| Crystal | Case | Functional | Remark | ΔE_rem (minimum over sites found, any ligands supplied by the surface) [eV] |
|---|---|---|---|---|
| initially bare Cu(111), after adsorbing 27.3 O per nm² | removal of one surface atom as Cu(g), 0.66 nm² cell | rev-vdW-DF2//r²SCAN+rVV10 | not checked against measurements; a rebuilt layer, which a real surface needn't reach; an upper bound; its electronic state is in doubt | 3.99 |
| Br-adsorbed Si(100) (θ = 3.4 Br/nm², clean starting surface: p(2×2), buckled dimers) | removal of one surface atom as SiBr2(g), 1.18 nm² surface cell | r²SCAN+rVV10 | not checked against measurements; an upper bound | 5.56 |